Calculated properties

According to HSE12s, the (11-20) surface of Hg2ZnTe3 (P3m1) (4.5 Å film) has an electron affinity of 3.38 eV. At the HSE12s level, ClLi(11-20) surface (P6_3/mmc, No. 194) (10.6 Å slab) (remark: doubtful: it includes the strain energy of another functional's geometry) shows a surface energy of 0.15 J/m2. At the BEEF-vdW level, Cu4MnTe4(001) surface (I-42m, No. 121) (5.9 Å slab) shows a work function of 4.81 eV. At the HSEsol level, Fe incorporated on the Nb sublattice in Nb4O5 (P4_2/nmc, No. 137) (1 out of 16) shows a spin polarisation near the Fermi level of -9.43 %, a net spin moment of the cell of 1 μB and a largest spin moment on one atom of 3.415 μB. At the r2SCAN+SOC level, Ti incorporated on the Zr sublattice in Ga3ZnZr2 (R-3m, No. 166) (1 out of 8) shows a substitution energy of 0.63 eV. At the vdW-DF3-opt2 level, BaIn2Te4(101) surface (P4/nbm, No. 125) (8.1 Å slab) (remark: doubtful: it includes the strain energy of another functional's geometry) shows a surface energy of 0.50 J/m2. At the PBEsol+DMFT level, the (010) surface of CsVSSe2 (P-1) (6.6 Å film) shows a largest lasting moment of a d shell in the paramagnet of 0.139 μB, a largest instantaneous moment of a d shell of 1.732 μB and a mass enhancement of the quasiparticles of 1.150. At the hybrid DFT (HSE06) level, As2In5N2Sb(010) surface (Cm, No. 8) (8.0 Å slab) (remark: doubtful: it includes the strain energy of another functional's geometry) shows a surface energy of 0.41 J/m2. At the PET-OMat-S (machine-learned potential) level, Ga3PdSc2(10-10) surface (P6_3/mmc, No. 194) (13.7 Å slab) shows a surface energy of 1.04 J/m2. At the TM level, the (010) surface of Ca3Zn4 (Immm) (4.4 Å film) shows a density of states within about 0.2 eV of the Fermi level of 0.702 states/eV per atom. According to SCAN, BrClTi (Cm, No. 8) has a theoretical band gap of 0.81 eV. At the DFT (PBEsol) level, EuFe2P2 (I4/mmm, No. 139) shows a density of states within about 0.4 eV of the Fermi level of 1.297 states/eV per atom, a spin polarisation near the Fermi level of 60.69 % and a largest spin moment on one atom of 6.634 μB.